Q: What does DFT-PBEsol give for tetragonal SrCaPCl [P4/mmm]?
A: The GH is 30.22 GPa, the Young's modulus (Voigt–Reuss–Hill average) is 73.65 GPa, the c11 is 70.72 GPa, the c12 is 30.08 GPa, the c13 is 11.86 GPa and the c33 is 155.7 GPa.

Task: estimate the PET-MAD-S 1.6+D3(BJ) (machine-learned potential) result for Ta3NbP4 [C2].
Answer: GH 103.1 GPa, Young's modulus (Voigt–Reuss–Hill average) 258.3 GPa, Γ-point frequency of the computational cell's topmost phonon branch 396.3 cm-1 and enthalpy of mixing ΔH_mix from the I41md end members NbP and TaP -0.774 meV atom⁻¹

Task: estimate the PET-OMAD-S (machine-learned potential) result for monoclinic AlIn7P3As2Sb3 [Pm].
Answer: GH 24.26 GPa, Young's modulus (Voigt–Reuss–Hill average) 63.13 GPa, Γ-point frequency of the computational cell's topmost phonon branch 393.2 cm-1, enthalpy of mixing ΔH_mix from the Pm end members In8P3As2Sb3 and Al8P3As2Sb3 0.032 meV atom⁻¹, isotropic Poisson ratio (VRH) 0.301 and Vickers hardness predicted by an empirical model 3.663 GPa

Task: estimate the DFT-PBE result for NaLiSc2Te4 [P4/mmm].
Answer: GH 25.23 GPa, Young's modulus (Voigt–Reuss–Hill average) 63.93 GPa, c11 88.64 GPa, c12 16.55 GPa, c13 20.96 GPa and c33 122.9 GPa